Hg2ZnTe3 (P-3m1); BEEF-vdW; ΔH_f 0.0 eV atom⁻¹
Co5Al4Ge (P4/mmm); LDA (remark: doubtful); ΔH_f -0.6 eV atom⁻¹
PdTa2Te5Se (Cm); rVV10; ΔH_f -0.3 eV atom⁻¹
HfSnS2Se2 (P2/m); rev-vdW-DF2; ΔH_f -0.9 eV atom⁻¹
TiFe2Cd (P4/mmm); HSE06 (remark: doubtful: it includes the strain energy of another functional's geometry); ΔH_f 0.0 eV atom⁻¹
Sc3Ga2Al2N7 (R3m); PBEsol; ΔH_f -1.3 eV atom⁻¹
SnGePb4 (P3m1); PBEsol; ΔH_f 0.3 eV atom⁻¹
PtCo4Al5 (P4/m); r²SCAN (remark: doubtful); ΔH_f -0.7 eV atom⁻¹